DFT results

- S2Se2SnZr in P3m1, no. 156: rev-vdW-DF2 calculated E_gap 0.46 eV